Calculations on K4Na2PBi [P-6m2, No. 187] with HSE06 yield a calculated lowest direct band-gap energy E_dir of 0.439 eV.